DFT results

Sn4CoGd2 [No. 38]; r²SCAN (remark: the magnetic order is undecided); max. atomic moment: 7.19 μ_B; magnetisation μ_0M: 0.00 T; magnitude of the spin polarization at the Fermi level: 0.00 %
Ni4Li3SbO8(110) slab [No. 139]; r²SCAN (remark: may be polar); specific surface energy: 1.2 J m⁻²